First-principles data

Ga2Mg3Ca2 [C2/m] / r²SCAN / volume per atom 24.6 A^3/atom